DFT results

boron nitride, knocked-on boron atom, hexagonal BN structure, atom with 3 N neighbours, 192 atoms at 0 K, lattice from r2SCAN+rVV10, recoil direction [-0.54 -0.46 1 0.4] (43° from a bond), passing 0.8 Å from the B atom 5.0 Å along the path | r2SCAN molecular dynamics (remark: not checked against measurements; from the kinematics of one head-on collision with a free atom) | minimum H ion energy to give the threshold recoil (for any lasting damage): 99.7 eV | minimum He ion energy to give the threshold recoil (for any lasting damage): 39.4 eV | minimum B ion energy to give the threshold recoil (for any lasting damage): 31.1 eV | minimum F ion energy to give the threshold recoil (for any lasting damage): 33.6 eV | minimum Ar ion energy to give the threshold recoil (for any lasting damage): 46.4 eV | minimum As ion energy to give the threshold recoil (for any lasting damage): 70.6 eV